Computed values

formula  space group  case  method  remark  result
cesium hydride  P-6m2  neutral Cs vacancy (V_Cs), 36-site supercell  r2SCAN meta-GGA  doubtful: the moment doesn't fit the electron count, so bands are partly filled on this k-mesh  net spin moment of the cell 0.749 μB; largest spin moment on one atom 0.025 μB
Mo2Ti2S7Te  P3m1  Bi on the Ti site (Bi_Ti) (3-fold site), on 1 of 8 sublattice sites  r2SCAN+D3(BJ)  doubtful  net spin moment of the cell 1.27 μB
tin(II) selenide  -  Sb on the Sn site (Sb_Sn) in a sheet, on 1 of 18 sublattice sites  DFT (PBEsol)  doubtful  net spin moment of the cell 1 μB; largest spin moment on one atom 0.149 μB
SnSi11  P31m  neutral Si vacancy (V_Si) (site 2 of 5), 36-site supercell  DFT (PBEsol)  doubtful  net spin moment of the cell 0.152 μB; largest spin moment on one atom 0.015 μB
Sn3ZrSSe7  P1  Cl on the Se site (Cl_Se) (site 1 of 7), on 1 of 14 sublattice sites  DFT-LDA  doubtful  net spin moment of the cell 0.000 μB; largest spin moment on one atom 0.000 μB
Zn2Cd4Se5Te  P3m1  Sb on the Se site (Sb_Se) (site 2 of 5), on 1 of 15 sublattice sites  DFT (PBEsol)  doubtful  net spin moment of the cell 0.209 μB; largest spin moment on one atom 0.045 μB
elpasolite cesium sodium bismuth chloride  -  S on the Cl site (S_Cl), on 1 of 18 sublattice sites  r2SCAN meta-GGA  -  net spin moment of the cell 1 μB
4H-germanium  -  substitutional Re atom (Re_Ge) (site 2 of 2), on 1 of 32 sublattice sites  DFT (PBEsol)  doubtful: the moment doesn't fit the electron count, so bands are partly filled on this k-mesh  net spin moment of the cell 0.669 μB; largest spin moment on one atom 0.401 μB
AcLiSbH  P3m1  neutral H vacancy (V_H), 32-site supercell  r2SCAN meta-GGA  -  net spin moment of the cell 1 μB; largest spin moment on one atom 0.039 μB
rhombohedral chromium trichloride  -  Cd on the Cr site (Cd_Cr), on 1 of 8 sublattice sites  r2SCAN+rVV10  -  net spin moment of the cell 20 μB; largest spin moment on one atom 2.936 μB
orthorhombic magnesium silicon nitride  Pna21  Sb on the Mg site (Sb_Mg), Sb doping level: 25%  HSE06 hybrid DFT  -  net spin moment of the cell 1 μB
cobalticyanic acid  P-31m  neutral Li interstitial defect (Li_i), 32-site supercell  DFT-LDA  -  net spin moment of the cell 1 μB; largest spin moment on one atom 0.707 μB